Simulation summary

According to MACE-MPA-0+D3(BJ) (machine-learned potential), monoclinic I2Se2Zr (space group C2/m, #12) has a formation enthalpy of -1.1 eV per atom.
According to PET-MAD-S 1.6 (machine-learned potential), rhombohedral AsGa2In3Sb4 (space group R3m, #160) has a formation enthalpy of -0.2 eV per atom.
At the PBEsol+SOC level, trigonal AsGa6Sb5 (space group P3m1, #156) (remark: doubtful: it includes the strain energy of another functional's geometry) shows a formation enthalpy of -0.1 eV per atom.
At the MACE-MPA-0 (machine-learned potential) level, tetragonal AsAuCuO4 (space group I-4, #82) shows a formation enthalpy of -0.8 eV per atom.
At the HSE06 level, monoclinic lanthanum disilicate (La2Si2O7) (space group C2/m, #12) shows a formation enthalpy of -3.4 eV per atom.
According to PBEsol, Mg3AgCu2 (space group P4/mmm) has a formation enthalpy of -0.1 eV per atom.
According to r2SCAN+rVV10, tetragonal GeSiTi4 (space group I422, #97) has a formation enthalpy of -0.7 eV per atom.
According to HSE06+D3(BJ), triclinic BrClI4 (space group P1, #1) has a formation enthalpy of -0.4 eV per atom.
According to PBEsol, ZrPt3Si2 (space group P6/mmm) has a formation enthalpy of -0.7 eV per atom.
At the TM level, rhombohedral Au3Mg2Ni (space group R-3m, #166) shows a formation enthalpy of -0.2 eV per atom.
At the PET-MAD-S 1.6 (machine-learned potential) level, orthorhombic CdPb3Te4 (space group Cmmm, #65) shows a formation enthalpy of -0.5 eV per atom.
At the PBEsol level, Ga2AlPBi2 (space group I-4m2) shows a formation enthalpy of 0.0 eV per atom.
According to r²SCAN, Ca2CdO3 (space group P-3m1) has a formation enthalpy of -2.6 eV per atom.
According to PBEsol, rhombohedral CdMg2S4Zn (space group R3m, #160) has a formation enthalpy of -1.0 eV per atom.
According to r2SCAN+SOC, V4NbB4 (space group I4/m) has a formation enthalpy of -0.4 eV per atom.
According to r2SCAN+rVV10, CaSrF2 (space group R-3m) has a formation enthalpy of -3.0 eV per atom.
According to LDA, cubic AsO6Ra2Y (space group Fm-3m, #225) (remark: doubtful: it includes the strain energy of another functional's geometry) has a formation enthalpy of -2.9 eV per atom.
At the r²SCAN level, Ga2AlB2As5 (space group Cm) shows a formation enthalpy of -0.2 eV per atom.
According to r²SCAN, AgGaTe2O8 (space group C2/m) has a formation enthalpy of -1.0 eV per atom.
At the r²SCAN level, tetragonal Al5Cu4Rh (space group P4/mmm, #123) shows a formation enthalpy of -0.4 eV per atom.
At the HSE06 level, cubic AsBr3Sr3 (space group Pm-3m, #221) shows a formation enthalpy of -2.0 eV per atom.
According to PBEsol, monoclinic AlGaSe4Y6 (space group C2/m, #12) has a formation enthalpy of -1.4 eV per atom.
According to r2SCAN+D4+SOC, Cu3PSSe3 (space group Cm) has a formation enthalpy of -0.2 eV per atom.
According to AM05, Pd3PtGeSi3 (space group P4mm) (remark: doubtful: it includes the strain energy of another functional's geometry) has a formation enthalpy of -0.4 eV per atom.